DFT results

crystal & functional & remark & formation energy of the defect [eV] \\
\hline
threefold oxygen vacancy next to the dopant in Ti-doped HfO2 at Δμ(O) = −1.6 eV & HSE & Fermi level 2 eV below the conduction edge & 4.05 \\